First-principles data

Formula; Symmetry; Case; Method; Mean density of states in a window of roughly ±0.4 eV centred on EF [states/eV per atom]
Y6Se2S3; C2/m; -; vdW-DF; 0.613
MgN5Ti4; No. 71; neutral antisite Ti on the Mg sublattice, 50-atom supercell; DFT-PBEsol; 0.322